First-principles data

At the r2SCAN+D4 level, I substituting for Te in Na3TeF in Pm-3m (1 in 8) (remark: doubtful: it includes the strain energy of another functional's geometry) shows a substitution energy of 1.6 eV.